First-principles data

Calculations on the dissociation of adsorbed CH3NHC into adsorbed CH2NHC and H on Ni(111) with harmonic transition-state theory on RPBE//rev-vdW-DF2 yield a log10(k1/s⁻¹), forward step, T = 200 °C of -3.3, a log10(k1/s⁻¹), forward step, T = 300 °C of -0.7, a log10(k1/s⁻¹), forward step, T = 400 °C of 1.2 and a log10 of the site-normalized backward rate constant in s⁻¹ at unit coverages, 300 °C of 9.1.